DFT results

| Crystal | Symmetry | Theory | Bulk elastic modulus [GPa] |
|---|---|---|---|
| CdHfPd2 | Fm-3m | DFT (r2SCAN) | 154 |